Calculated properties

According to r2SCAN + spin-orbit coupling, Sr2ZnTe2F2 (P-4m2) has a valence spin splitting of 0.00 meV, a valence spin splitting coefficient α of 0.10 eV Å, a conduction spin splitting of 0.00 meV and a conduction spin splitting coefficient α of 0.22 eV Å.
According to r2SCAN + spin-orbit coupling, RbBrF2 (P63/mmc) has a valence spin splitting of 0.00 meV, a valence spin splitting coefficient α of 0.00 eV Å, a conduction spin splitting of 0.00 meV and a conduction spin splitting coefficient α of 0.00 eV Å.
At the r2SCAN + spin-orbit coupling level, NaIn2AcBr6 (R3) shows a valence spin splitting of 5 meV, a conduction spin splitting of 56 meV and a conduction spin splitting coefficient α of 0.31 eV Å.
According to r2SCAN + spin-orbit coupling, BiIn2Te4 (P4/nnc) has a valence spin splitting of 0.00 meV, a valence spin splitting coefficient α of 0.00 eV Å, a conduction spin splitting of 0.00 meV and a conduction spin splitting coefficient α of 0.00 eV Å.
According to r2SCAN + spin-orbit coupling, calcium hafnate (Imma) has a valence spin splitting of 0.00 meV, a valence spin splitting coefficient α of 0.00 eV Å, a conduction spin splitting of 0.00 meV and a conduction spin splitting coefficient α of 0.00 eV Å.
According to r2SCAN + spin-orbit coupling, cadmium sulfide (P63mc) has a valence spin splitting of 0.00 meV and a conduction spin splitting of 0.00 meV.
According to r2SCAN + spin-orbit coupling, ordered Rb0.5Na0.5At (R-3m) has a valence spin splitting of 0.00 meV, a valence spin splitting coefficient α of 0.00 eV Å, a conduction spin splitting of 0.00 meV and a conduction spin splitting coefficient α of 0.00 eV Å.
According to r2SCAN + spin-orbit coupling, ordered K2.5Na0.5OBr (Amm2) has a valence spin splitting of 0.00 meV, a valence spin splitting coefficient α of 0.06 eV Å and a conduction spin splitting of 0.00 meV.
At the r2SCAN + spin-orbit coupling level, AgGaGeS4 (I-4) shows a valence spin splitting of 26 meV and a conduction spin splitting of 0.00 meV.
According to r2SCAN + spin-orbit coupling, C11H15NO (P-1) has a valence spin splitting of 0.00 meV, a valence spin splitting coefficient α of 0.00 eV Å, a conduction spin splitting of 0.00 meV and a conduction spin splitting coefficient α of 0.00 eV Å.
At the r2SCAN + spin-orbit coupling level, CsTaWO6 (Imma) shows a valence spin splitting of 0.00 meV, a valence spin splitting coefficient α of 0.00 eV Å, a conduction spin splitting of 0.00 meV and a conduction spin splitting coefficient α of 0.00 eV Å.
According to r2SCAN + spin-orbit coupling, HgP2 (P21/c) has a valence spin splitting of 0.00 meV, a valence spin splitting coefficient α of 0.00 eV Å, a conduction spin splitting of 0.00 meV and a conduction spin splitting coefficient α of 0.00 eV Å.
According to r2SCAN + spin-orbit coupling, BaZnSnS4 (Fdd2) has a valence spin splitting of 0.00 meV and a conduction spin splitting of 0.00 meV.
According to r2SCAN + spin-orbit coupling, KAgS2O7 (P-1) has a valence spin splitting of 0.00 meV, a valence spin splitting coefficient α of 0.00 eV Å, a conduction spin splitting of 0.00 meV and a conduction spin splitting coefficient α of 0.00 eV Å.
According to r2SCAN + spin-orbit coupling, K2CeSi6O15 (C2/c) has a valence spin splitting of 0.00 meV, a valence spin splitting coefficient α of 0.00 eV Å, a conduction spin splitting of 0.00 meV and a conduction spin splitting coefficient α of 0.00 eV Å.
According to r2SCAN + spin-orbit coupling, LiHgAs (Fddd) has a valence spin splitting of 0.00 meV, a valence spin splitting coefficient α of 0.00 eV Å, a conduction spin splitting of 0.00 meV and a conduction spin splitting coefficient α of 0.00 eV Å.